Simulation summary

With HSE06 hybrid DFT, we obtain for Co3Pd5 (P4/mmm) (-3% biaxial strain in the (001) plane) a calculated bandgap energy of 0.00 eV.